Computed values

The (010) surface of Ni5Si (Cmmm) (20.4 Å film) was studied in AM05, where its calculated bandgap energy equals 0.0 eV.
Within DFT-PBEsol, Ru substituting for Si in hexagonal WSi2 (P6222) (2.78% Ru) is found to have a calculated electronic gap between occupied and empty levels of 0.000 eV.
SrVSbO6 (Cm) was studied in DFT-PBEsol, where its formation energy from the elements equals -2.2 eV atom⁻¹.
Within PBEsol+DMFT, Zn substituting for Ge in Co6SiGe2 (P-62m) (1 in 6) is found to have a largest persistent d-electron local moment in the paramagnet of 0.623 Bohr magnetons and a maximum equal-time d-shell moment of 1.492 Bohr magnetons.
Within DFT-r2SCAN, a neutral vacant nickel site (site 3 of 4) in CrFe2Ni9 (P4/mmm) (48 atoms per supercell) is found to have a density of states N(E) averaged over approximately EF ± 0.4 eV of 0.722 states/eV per atom, a spin polarization around the Fermi energy of -8.25 %, a total magnetic moment per cell of 57.98 Bohr magnetons and a highest spin moment of any atom of 3.239 Bohr magnetons.
an α-Ga2O3(11-20) slab (R-3c) (7.5-Å-thick slab) was studied in HISS, where its calculated bandgap energy equals 4.4 eV. In the lab, bulk Ga2O3 (α, corundum, R-3c) shows a band gap of 5.1 eV.
VFeP (Pnma) was studied in DFT-r2SCAN, where its formation energy from the elements equals -0.7 eV atom⁻¹.
A neutral Ge vacancy (site 2 of 4) in SnGe5Si2 (Amm2) (32-atom cell) was studied in DFT-HSE06, where its calculated electronic gap between occupied and empty levels equals 0.000 eV.